Simulation summary

The recoil ejection of Ti from the surface of bare TiN(111), ending in Ti (kick along the outward normal to the Ti atom, which has 3 Ti-N bonds to the surface and is outermost, 0.93 nm² cell at 0 K, one trajectory after a recoil of 7.34 eV) was studied in r2SCAN molecular dynamics, where its magnetic moment within the Ti's atomic spheres (at 93.53 fs) equals 2.35 μB, its magnetic moment within the Ti's atomic spheres (at 113.18 fs) equals 2.39 μB and its magnetic moment within the Ti's atomic spheres (at 138.44 fs) equals 2.41 μB.